First-principles data

At the PBE+D3(BJ) level, ordered Mg₀.₅Zn₀.₅O (space group Cm, #8) (-3% (001) biaxial strain) (remark: doubtful) shows a hole mass (harmonic mean over directions) of 0.879 m_e.
According to PBEsol, M'-yttrium tantalate (-1.5% (100) biaxial strain) has an electron effective mass of 1.61 m_e.